Computed values

Task: estimate the rMS-RPBEl result for neutral V(Ta) in Sn₂TaS₃Se₃ in P3m1, No. 156 (36-site supercell, all Δμ = 0 relative to the elemental phases) (remark: doubtful: it includes the strain energy of another functional's geometry).
Answer: defect formation energy 2.76 eV

Q: What does DFT-LDA give for a substitutional B impurity at the Zn site (site 1 of 2) in tetragonal beryllium zinc sulfide (BeZn₃S₄) in I-42m (substitution level 1/15)?
A: The calculated maximum gap around the Fermi energy is 2.576 eV and the calculated highest occupied to lowest unoccupied eigenvalue gap is 0.000 eV.

Task: estimate the HSE06 hybrid DFT result for a (112̄0)-oriented GaAuHf₄N₂ surface in P6̄m2, No. 187 (6.4 Å thick film).
Answer: work function Φ 3.31 eV

Task: estimate the r²SCAN+D3(BJ) result for a two-dimensional (2D) nanosheet of NiI₃ in R3̄, No. 148 (thickness 1 layer).
Answer: spin polarisation near the Fermi level 82.13 % and largest atomic spin magnetic moment 1.041 μB

Q: What does r²SCAN+rVV10 give for Pb substituting for Al (site 3 of 3) in RuAl6 in Cmcm (1 in 24)?
A: The ΔE_sub is 1.97 eV.

Task: estimate the HSE06 hybrid DFT result for a (001)-oriented Pt₅B₂ surface in C2/c, No. 15 (11.4 Å thick film).
Answer: density of electronic states g(E) within roughly 0.2 eV on either side of the Fermi level 0.341 states/eV per atom

Task: estimate the r2SCAN meta-GGA result for a (101)-oriented PdCo₂Ti₂ surface in P4/mbm, No. 127 (5.3 Å thick film).
Answer: surface energy 2.25 J/m²

Q: What does DFT (PBEsol) give for a (110)-oriented CuPdTiHf surface in P4mm, No. 99 (6.8 Å thick film)?
A: The surface energy is 1.89 J/m².

Q: What does DFT (PBEsol) give for neutral V(Pt) (site 2 of 4) in BiIn₂Pt₉ in P4/mmm, No. 123 (supercell size: 24 atoms)?
A: The density of electronic states g(E) within roughly 0.4 eV on either side of the Fermi level is 0.476 states/eV per atom.

Q: What does DFT (PBEsol) give for Ga₄RhRu₂Sc in R3̄m, No. 166?
A: The density of electronic states g(E) within roughly 0.4 eV on either side of the Fermi level is 0.365 states/eV per atom.

Task: estimate the DFT (PBEsol) result for a (100)-oriented Mo₂Y₂Ge₂C surface in C2/m, No. 12 (13.7 Å thick film).
Answer: density of electronic states g(E) within roughly 0.2 eV on either side of the Fermi level 0.473 states/eV per atom

Q: What does r2SCAN meta-GGA give for a (110)-oriented antifluorite rubidium oxide surface in Fm3̄m, No. 225 (19.0 Å thick film)?
A: The surface energy is 0.31 J/m².

Q: What does MACE-MPA-0 (machine-learned potential) give for lithium borocarbide in P6₃/mmc, No. 194?
A: The E_form is -0.42 eV/atom.

Task: estimate the DFT (PBEsol) result for Ba₃GeO in Pm3̄m, No. 221.
Answer: cell length a 5.336 Å, mass per unit volume 5.470 g/cm3, average nearest-neighbor distance ⟨dNN⟩ 2.889 Å and avg. distance from Ge to its 12 NNs 3.773 Å

Q: What does HSE06 hybrid DFT give for the (100) surface of BeZnS2 in Pmn21 (10.8 Å film)?
A: The calculated band-gap energy is 4.15 eV.

Task: estimate the DFT-LDA result for a (101̄0)-oriented Ga₃Co₂Ti₃ surface in P6̄2m, No. 189 (22.8 Å thick film).
Answer: work function Φ 4.31 eV

Task: estimate the DFT (PBEsol) result for Sn₂ZnGd in P4/nmm, No. 129.
Answer: C13 46.19 GPa, C33 92.70 GPa, C44 40.32 GPa, largest atomic spin magnetic moment 7.017 μB, polycrystalline Poisson's ratio ν (Hill average) 0.256 and longitudinal sound speed in the polycrystalline material 3.773 km s⁻¹

Q: What does DFT (PBEsol) give for Fe(Ru) in Sn₂Ru in I4/mcm, No. 140 (12.5% Fe substitution)?
A: The cell length a is 6.409 Å, the cell parameter along the c axis is 5.604 Å, the mean dopant–neighbour distance over the 10 closest atoms is 2.775 Å and the relative change in volume per atom is -0.239 %.

Q: What does WC give for a (010)-oriented lithium metatitanate surface in C2/c, No. 15 (8.6 Å thick film)?
A: The valence band maximum below the vacuum level is 6.31 eV.

Q: What does r2SCAN meta-GGA give for barium iron tantalate in P4/mmm, No. 123 (remark: not the ground state)?
A: The density of electronic states g(E) within roughly 0.4 eV on either side of the Fermi level is 0.136 states/eV per atom, the spin polarisation near the Fermi level is -64.31 % and the largest atomic spin magnetic moment is 3.928 μB.

Q: What does HSEsol give for the (11-20) surface of Cd3Hg2Se5 in R3m (6.5 Å film)?
A: The calculated band-gap energy is 1.83 eV.

Q: What does DFT (PBEsol) give for Cu₆PtNiCo₂ in Pm, No. 6?
A: The E_form is 0.04 eV/atom.

Task: estimate the r2SCAN meta-GGA result for Mg(Cu) in L12 Cu₃Au (4.17% Mg substitution).
Answer: cell length a 3.752 Å, mean dopant–neighbour distance over the 12 closest atoms 2.697 Å and relative change in volume per atom 1.475 %

Task: estimate the PET-OMat-S (machine-learned potential) result for the (101) surface of Ta4Pt5Zn in P4/mmm (8.3 Å film).
Answer: surface energy 2.26 J/m²